Calculated properties

We ran r2SCAN+rVV10 on YTiSi (yttrium titanium silicide) (space group P4/nmm, tetragonal) and found that its V/N is 20.5 Å3/atom.
We ran HSE06, on the structure from r2SCAN+U on Be4Al7CrO16 (beryllium aluminum chromium oxide) (space group Pm, monoclinic) and found that its high-frequency relative permittivity is 3.14.
We ran DFT (r2SCAN) on LiCu2Mn6Te9 (lithium copper manganese telluride) (space group Pmmn, orthorhombic) and found that its bulk modulus is 14 GPa.
We ran DFT (r2SCAN) on HfNbCu (space group P4/nmm) and found that its V/N is 17.1 Å3/atom.
When Ga3H4InO8 (space group Pm, monoclinic) is calculated with HSE06 with spin-orbit coupling where it matters, the conduction-band effective mass is 0.32 m_0.
We ran DFT (r2SCAN) on the Ag-Al compound AgAl5 (space group P63/mmc, hexagonal) and found that its hyperbolic bandwidth is 0.00 eV, its CIELAB chroma is 0.0, its CIE L* is 95, its CIELAB red–green component is 0.00, its b* is 0.0 and its minimum plasma energy over polarizations is 7.60 eV.
When IInPbTe (space group R3m, rhombohedral) (temperature: 300) is calculated with Boltzmann equation in PET-MAD, on a structure that the potential relaxed and DFT didn't, the mean ratio of phonon linewidth to phonon frequency at 300 K from the Boltzmann equation with MLIP force constants is 7.40 %.
When gadolinium pyrogermanate (space group P1, triclinic) is calculated with hybrid DFT (HSE06), the calculated minimum direct energy gap is 5.21 eV and the calculated band gap including spin-orbit coupling is 5.21 eV.
We ran DFT (r2SCAN) on Sm3O3(AsO4) (space group P21/c) and found that its V/N is 14.4 Å3/atom.
When Ba2TaO4 (barium tantalum oxide) (space group Pnma, orthorhombic) is calculated with DFT (r2SCAN), the average C_abs/V of a small sphere in water (λ = 400–700 nm) is 5.8 μm² per μm³.
When In4Ge(PF6)4Cl2 (space group C2) (gap: G0W0) is calculated with G0W0@r2SCAN, the calculated minimum direct G0W0 band gap without excitonic effects is 7.45 eV.
When the (0001) face of F3Nb2O3 (space group R-3m, rhombohedral) is calculated with DFT (r2SCAN), the surface energy σ is 0.70 J m⁻².
We ran hybrid DFT (HSE06) on Zr2TiO6 (space group P42/mnm) and found that its εs is 72.1.
We ran DFT-PBEsol on MgTa7O12 (magnesium tantalum oxide) (space group R3, rhombohedral) and found that its modulus of elasticity in shear is 65 GPa and its Young's modulus is 170 GPa.
We ran rev-vdW-DF2 on SbAs9Cl26 (space group P-1) and found that its D_calc is 2.73 g cm⁻³ and its energy above the convex hull of competing phases is 56 meV/atom.
We ran r2SCAN+U on Na2AgCu3O6 (sodium silver copper oxide) (space group C2/m, monoclinic) and found that its modulus of elasticity in shear is 36 GPa and its Young's modulus is 96 GPa.
When W2MnB2 (space group P4/mbm) is calculated with DFT (r2SCAN), the calculated Eg is 0.00 eV.
When Tl2InGaTe4 (thallium indium gallium telluride) (space group P4/nbm, tetragonal) (temperature: 600, carriers: electrons, doping: 19) is calculated with AMSET, without screening, in r2SCAN with spin-orbit coupling, the n-type carrier mobility at 600 K computed with AMSET is 30 cm²/(V s), the Seebeck coefficient calculated with AMSET at 600 K and an electron concentration of 10¹⁹ cm⁻³ is -366 μV K⁻¹ and the AMSET power factor at 600 K and optimal electron doping is 16.0 μW/(cm K²).
When (SF3)(BF4) (space group Cmc21) is calculated with r2SCAN+rVV10, the D_calc is 2.20 g cm⁻³, the energy above the convex hull of competing phases is 19 meV/atom and the cohesive energy per atom is 4.06 eV/atom.
We ran DFT (r2SCAN) on Ni5Sb4Se (space group P63/mmc, hexagonal) and found that its V/N is 16.8 Å3/atom.
We ran r2SCAN+rVV10 on CsMn3AuTe4 (cesium manganese gold telluride) (space group Ima2, orthorhombic) and found that its highest magnetic moment on any atom is 4.28 Bohr magnetons, its saturation magnetization is 0.00 T and its lowest energy among non-FM spin configurations, referenced to FM is -241 meV per magnetic atom.
When Ca2Ge3O9Pb (space group P-1, triclinic) (spin polarization neglected) is calculated with DFT (r2SCAN), the D_calc is 5.05 g cm⁻³ and the cohesive energy per atom is 5.15 eV/atom.
When Sn3Ge (tin germanide) (space group P2/c, monoclinic) is calculated with DFT (r2SCAN), the magnetic moment per atom is 0.00 Bohr magnetons per atom.
When zirconium disilicide (space group Cmcm, orthorhombic) is calculated with DFT (r2SCAN), the magnetic moment per atom is 0.00 Bohr magnetons per atom.
We ran DFT (r2SCAN) on AsGeO6Y (space group P-31c, trigonal) and found that its aa component of the lattice thermal conductivity tensor at 300 K (BTE with r2SCAN force constants) is 16.59 W/m·K, its lattice contribution to the thermal conductivity along b at 300 K (Boltzmann transport, r2SCAN meta-GGA) is 16.59 W/m·K, its lattice thermal conductivity along the c axis at 300 K (BTE, r2SCAN) is 12.29 W/m·K, its phonon mean-free-path at a normalised accumulated thermal conductivity of 0.5 at 300 K (Peierls–Boltzmann equation, r²SCAN) is 43.7 nm, its directionally averaged lattice thermal conductivity κl at 300 K for a monoisotopic composition (Peierls–Boltzmann equation, r2SCAN) is 15.30 W/m·K and its four-phonon contribution to the total scattering rate of heat-carrying phonons at 300 K (BTE, r2SCAN) is 3.0 %.
When CsNdO2 (cesium neodymium oxide) (space group P63/mmc, hexagonal) (carriers: electrons) is calculated with PBEsol, with HSE06's band energies, the mobility of electrons along the most favourable axis, calculated with full matrix elements is 49 cm²/(V s), the μe ⊥ c (tetragonal, trigonal or hexagonal) is 49 cm²/(V s), the μe ∥ c in a uniaxial crystal is 31 cm²/(V s), the product of the electron mobility and the 3/2 power of the relative DOS effective mass is 55 cm²/(V s), the electron momentum scattering time is 13 fs and the magnitude of the Seebeck coefficient at an electron concentration of 10¹⁸ cm⁻³ in that model is 460 μV K⁻¹.
We ran r2SCANh on SrSn3S4 (strontium tin sulfide) (space group R3, rhombohedral) and found that its calculated Eg is 2.12 eV.
When bismuth pyrotitanate (space group P41212, tetragonal) is calculated with r2SCAN+U (remark: with spin-orbit coupling), the energy above the convex hull of competing phases is 31 meV/atom.
When Li3Y3Mo2O12 (space group Ia-3d) (temperature: 300, mass of: Y, mass: 175.0) is calculated with Boltzmann equation in PET-MAD, on a structure that the potential relaxed and DFT didn't, with Y's mass set to 175, the off-diagonal share of the phonon thermal conductivity at 300 K (BTE, machine-learned force field, mass of one atomic species changed) is 29.29 %, the four-phonon scattering fraction for heat-carrying phonons at 300 K (BTE, MLIP, one element's mass changed) is 4.9 %, the κ-weighted median phonon MFP at 300 K with mass substitution on one element (Boltzmann transport, ML force field) is 64.1 nm, the a-axis lattice thermal conductivity at 300 K (BTE, machine-learned potential, atomic mass of one element modified) is 2.97 W/m·K, the b-axis lattice thermal conductivity κ_lat at 300 K with mass substitution on one element (machine-learned interatomic potential, phonon BTE) is 2.97 W/m·K and the lattice thermal conductivity along the c axis at 300 K (BTE, machine-learning potential) with the atomic mass of one element changed is 2.97 W/m·K.
When K2NaSbSeS3 (space group P21) is calculated with DD-r2SCANH with spin-orbit coupling, the calculated Eg is 3.67 eV.
We ran r2SCAN with the coupling to phonons on the Y-Tc-Rh compound Y2Tc3Rh (space group P63/mmc, hexagonal) (spin-orbit: if heavy) and found that its linear specific heat coefficient γel (r2SCAN, incl. any SOC correction) is 11.84 mJ/(mol K²).
We ran hybrid DFT (HSE06) on Te3Se (space group P3121) and found that its calculated minimum direct energy gap is 0.88 eV.